[the study of a defect (r²SCAN, against HSE06's band edges)] AlF3 (aluminum fluoride) (Cmcm), interstitial Co atom: ΔE_f of the defect at midgap under optimal growth conditions for its formation = 2.78 eV, midgap interstitial formation energy E_form relative to the elemental phase = 2.78 eV
[r2SCAN] Al2Te2Se (Cc): optical dielectric constant calculated with r2SCAN = 6.40